First-principles data

At the ωB97M-V//PBE0-D3(BJ) level, the gas-phase reaction Hf(NHEt)(NMe2)3 → Hf(NMe2)3 + NHEt (remark: not checked against measurements) shows a bond dissociation enthalpy at 298 K of 418.1 kJ/mol, a reaction Gibbs energy, ΔrG, at T = 298 K and p = 1 bar of 366 kJ/mol, a reaction Gibbs energy, ΔrG, at T = 500 K and p = 1 bar of 328 kJ/mol and a reaction Gibbs energy, ΔrG, at T = 700 K and p = 1 bar of 290 kJ/mol.
At the r²SCAN ΔSCF on r²SCAN+rVV10 geometries level, a surface O atom (bonded to H and 2 Zr; 0.1 Å above the adsorbate-free surface's top heavy atom) beside reacted H2O2 (split into HO2 (on Zr) and H (on O)) on bare m-ZrO2(-111) surface (coverage 0.75 × 10¹⁴ cm⁻²) (remark: its lab check passed, but had no case like this; other products may be lower) shows an O 1s core-level binding energy (CLBE, from the surface's pre-adsorption vacuum level, aligned to one measured peak) of 536.83 eV, a ΔEB(O 1s) relative to the substrate line of 1.68 eV, an initial-state part of BE(O 1s) − BE(substrate O 1s) of 0.47 eV and a final-state contribution to the O 1s core-level shift relative to the substrate peak of 1.21 eV.
At the r²SCAN ΔSCF on r²SCAN+rVV10 geometries level, a surface O atom (bonded to O, Zn and In; 2.6 Å below the adsorbate-free surface's top heavy atom) beside reacted F2 (split into F (on Ga and Zn) and F (on Zn)) on pristine am-InGaZnO4 surface (coverage 0.86 × 10¹⁴ cm⁻²) (remark: its lab check passed, but had no case like this; one small patch, and a learned potential made the glass; other products may be lower) shows an O 1s core-level binding energy (CLBE, from the surface's pre-adsorption vacuum level, aligned to one measured peak) of 538.13 eV, a ΔEB(O 1s) relative to the substrate line of 2.10 eV, an initial-state part of BE(O 1s) − BE(substrate O 1s) of 2.05 eV and a final-state contribution to the O 1s core-level shift relative to the substrate peak of 0.05 eV.
According to harmonic transition-state theory on RPBE//rev-vdW-DF2, the reaction RhCp(CO)2* → Rh(cyclo[CCHCHCHCH])(CO)2* + H* on Rh(111) precovered with 10.2 O per nm² (1.57 nm² cell) (remark: may be too fast, as any rise to the separated fragments isn't counted) has a log10 of the probability of reaction per impinging gas molecule at 300 °C, provided the layer does not block it of -24.4.
At the r²SCAN-D4//ωB97X-D3(BJ) level, the gas-phase dissociative electron attachment e⁻ + Sn(iPr)(NMe2) → Sn(NMe2) + iPr⁻ (remark: not checked against measurements) shows a thermodynamic threshold energy at 0 K of 2.23 eV.
According to r²SCAN with semicore states, an In atom (bonded to 5 O at 2.08 to 2.35 Å) in amorphous InGaZnO_x (In/Ga/Zn molar ratio 1/1/2) (pristine structure from quench run 4) (remark: such values missed their lab check, which had only other elements; a learned potential made the glass) has a ¹¹⁵In quadrupole coupling C_Q (eQV_zz/h) of -274 MHz.
According to r²SCAN-D4//ωB97X-D3(BJ), a ligand-transfer intermediate in the gas-phase reaction AlCl3 + BH3 → AlHCl2 + BH2Cl (in the singlet state, with the new bonds and those yet to be cleaved) (remark: not checked against measurements) has an enthalpy at 298 K with respect to the infinitely separated reactants of -89.9 kJ/mol.
At the ωB97M-V//ωB97X-D3(BJ) level, the gas-phase dissociative ionization e⁻ + i-Si4H10 → Si(SiH3)3 + H⁺ + 2 e⁻ (remark: not checked against measurements) shows a thermodynamic threshold energy at 0 K of 17.05 eV.
According to r²SCAN+rVV10, a free-standing (100) slab of polar orthorhombic (Pca21) HfO2 with 2 cation layers (unpassivated film, lattice optimized in the film plane, pre-relaxation areas, c is the polar axis) (remark: not checked against measurements; the film left that phase as it relaxed, and what it became depends on the search; the k-mesh can miss a band edge) has an E_vac − E_VBM averaged over both surfaces of 8.76 eV, a mean electron affinity of the two faces of 3.15 eV and a calculated bandgap energy (counting any surface states) of 5.61 eV.
According to r²SCAN+rVV10, Ca-doped m-HfO2 (P21/c), 3.12 cat% Ca, with 1.56% compensating O vacancies (on a (111) polar-phase template at +1% epitaxial strain, in its own energetically favored orientation, one Hf31CaO63 quasirandom configuration) (remark: not checked against measurements) has a calculated bandgap energy (counting any defect levels) of 4.07 eV.
According to PBEsol on HSE06 geometries, an oxygen divacancy in alpha-quartz SiO2 (charge -1, spin 1/2, about C2 symmetry, nucleus: O with 2 Si at 1.62 Å, 6.03 Å from the atom with the most spin, mean of 2 alike) has an isotropic hyperfine interaction with the oxygen-17 nucleus of -6.84 MHz, a ¹⁷O anisotropic HFCC A_aniso (A∥ = A_iso + 2A_aniso) of -0.15 MHz, an oxygen-17 quadrupole coupling constant (QCC) of -5.29 MHz and a site spin magnetisation (Voronoi-cell integration) of 0.002 electrons.
According to r²SCAN+rVV10, a wurtzite AlN(0001) thin film sandwiched between VN(110) electrodes under short-circuit conditions (film thickness 8 cation planes, misfit strain taken up by rock-salt VN, sharp interfaces, no domain walls, P directed away from the interface at plane 1) (remark: not checked against measurements; the electrode is strained by up to 7.3%; an electrode reconstructed) has an out-of-plane polar cation–anion displacement δz in cation plane 7 of 0.58 Å and an out-of-plane polar cation–anion displacement δz in cation plane 8 of 0.59 Å.
According to LAK on r²SCAN geometries, an In atom (with a share of the trapped electrons; neighbours O at 2.11, 2.13 and 2.17 Å; nearest metal Zn at 2.63 Å; 1.23 Å from the defect) at an O vacancy (charge 0; the missing O was bonded to 1 In and 2 Zn; nearest metals In at 1.2 Å, Zn at 2.3 Å, Zn at 2.4 Å, In at 3.0 Å and Zn at 3.1 Å) in amorphous In-Ga-Zn oxide (In:Ga:Zn = 2:1:3) (remark: such values missed their lab check, which had only other elements; a learned potential made the glass; includes a lasting rearrangement of the glass; the sign means little, as η is near 1) has a ¹¹⁵In quadrupole coupling C_Q (eQV_zz/h) of -189 MHz and a quadrupolar asymmetry of 0.87.
According to rev-vdW-DF2//r²SCAN+rVV10, the reaction AlCH3(g) + H* → AlH(CH3)* (insertion in a surface bond) at a surface Si atom at a step's edge on H-covered 4H-SiC(000-1) with bilayer steps (2.62 nm² cell) (remark: not checked against measurements) has an activation energy from the adsorbed state of 1.19 eV, a transition-state energy relative to the separated reactants of 0.76 eV and an activation energy for the back reaction of 1.84 eV.
According to DFT-HSE06, an In atom (bonded to 4 O at 2.03 to 2.12 Å; 3.5 Å from the defect's centre; 4.9 Å into the amorphous In3GaZn2O8 from the interface) at an O vacancy with added 2 H (charge +2; 2.0 Å into the amorphous In3GaZn2O8 from the interface) in a stack of all-amorphous Al2O3-on-In3GaZn2O8 stack (remark: one small model of the interface; includes a wider rearrangement of the stack; the passivant doesn't stay bonded at the defect) has an IAO atomic charge of indium in the electronic ground state of 1.08 e.
According to RPBE ΔSCF on r²SCAN+rVV10 geometries, a C atom (in C3H9Si; bonded to 3 H and Si; one of 3 alike) of the adsorbed product of the step SiMe3(NMe2) → SiMe3* + NMe2* on bare Cu(100) slab (coverage 0.99 × 10¹⁴ cm⁻²) (remark: its lab check passed, but had no case like this; the product may have lower forms) has a C 1s core-level binding energy (CLBE, Fermi-level reference, aligned to one measured peak) of 283.80 eV.